Calculated properties

[r²SCAN+rVV10] tetragonal BaGdSb (I4/mmm, no. 139): maximum local magnetic moment = 7.57 Bohr magnetons, magnetization = 0.89 T, absolute DOS spin polarization at E_F = 49 %, lowest energy among non-FM spin configurations, referenced to FM = 12 meV per magnetic atom
[r2SCAN] triclinic LiTiO(PO₄) (P-1, no. 2): magnetic moment per atom = 0.00 μ_B/atom
[r²SCAN+rVV10] tetragonal BaAgBi (P4/nmm, no. 129): magnetic moment per atom = 0.00 μ_B/atom
[PBEsol] Si: the Si(001) surface with 2 Cl and 1 O added, structure ebe58a: energy relative to the initial configuration = -0.90 eV
[r²SCAN+rVV10] NaHf3Pd5 (I4mm): calculated E_g = 0.00 eV
[r2SCAN] Nd3ScTi4O14 (R-3m) (remark: 4f moments left out): magnetic moment per atom = 0.00 μ_B/atom
[HSE06] trigonal PbO₂ (P-3m1, no. 164): calculated direct band gap = 1.48 eV
[r2SCAN] orthorhombic Pr₃Pt₂P (Cmmm, no. 65): E_form = -1.32 eV/atom
[PBE] monoclinic Rb₃Cu₈S₆ (C2/m, no. 12), (100) facet: electron work function = 3.31 eV
[PBE] CH₂-bridged dimer F-Si(O)-CH₂-Si-F strained by +2%: energy cost of strain and steric crowding = 0.77 eV per dimer, IP = 5.37 eV
[r2SCAN] Ir2TiSn (Fm-3m): cell volume per atom = 16.1 Å3/atom
[r²SCAN+rVV10] rhombohedral Na₂ZrI₆ (R-3, no. 148): cell volume per atom = 37.7 Å3/atom
[r2SCAN] SiO2: α-quartz with 3 C and 1 H added, and 3 Si removed, in charge state +1, structure 888a4c: energy relative to the initial configuration = -11.04 eV
[r2SCAN] hexagonal CsBa₂PtAg₅ (P-6m2, no. 187): decomposition energy (negative if stable) = 63 meV/atom
[band alignment in G0W0 (on r²SCAN's bands)] orthorhombic ZnBeTe₂ (Pmn2₁, no. 31), (010) facet: quasiparticle ionisation energy (IE) from G_0W_0 = 6.10 eV, G0W0 electron affinity of the most stable surface = 3.09 eV
[r2SCAN] orthorhombic Hf₂Ga₃Sb (Cmcm, no. 63), (010) facet: specific surface energy = 0.71 J/m²
[r²SCAN+rVV10] CaSiN2 (Pbca): mass per unit volume = 3.35 g/cc, cohesive energy E_c = 5.65 eV/atom
[r2SCAN] NaLuS2 (R-3m): E_form = -2.11 eV/atom
[r2SCAN] rhombohedral Ba₂Pd₆Cd (R-3m, no. 166), (0001) facet: electron work function = 2.28 eV
[RPBE] tetragonal CrPt₅P (P4/mmm, no. 123), (001) facet: DFT-RPBE adsorption energy E_ads of H = -0.23 eV, energy of adsorption of CO (GGA-RPBE) = -0.96 eV, RPBE adsorption energy difference ΔE_H − ΔE_CO = 0.73 eV
[r2SCAN] tetragonal LaPtCuSn₂ (P4/nmm, no. 129): mass per unit volume = 9.52 g/cc, decomposition energy (negative if stable) = 1 meV/atom, cohesive energy E_c = 4.77 eV/atom, density of states at the Fermi level = 0.39 per eV per atom
[r2SCAN] tetragonal ThPa₄ (P4/nmm, no. 129): mass per unit volume = 14.71 g/cc, cohesive energy E_c = 6.23 eV/atom, density of states at the Fermi level = 2.065 per eV per atom
[HSE06] Cs3Sc(AsO4)2 (P-3m1): calculated direct band gap = 6.04 eV
[r2SCAN] Na3AsOS3 (R3m): magnetic moment per atom = 0.00 μ_B/atom